r2SCAN predicts that Ni7AlSb2P2 (I4/mmm, #139) has a NN Ni–P separation of 2.18 Å, a NN Ni–Al separation of 2.52 Å, a distance between nearest nickel atoms of 2.52 Å and a NN Ni–Sb separation of 2.57 Å.
r2SCAN predicts that FeNi2Pd8 (C2/m, #12) has a NN Ni–Pd separation of 2.63 Å and a NN Fe–Pd separation of 2.65 Å.
r2SCAN gives Sr2La2MgRuO8 (P-1, #2) a NN Ru–O separation of 1.92 Å, a NN Mg–O separation of 1.95 Å, a NN La–O separation of 2.31 Å and a NN Sr–O separation of 2.41 Å.
r2SCAN+rVV10 gives Cs2P2Se6 (Immm, #71) a NN P–Se separation of 2.14 Å and a NN Cs–Se separation of 3.73 Å.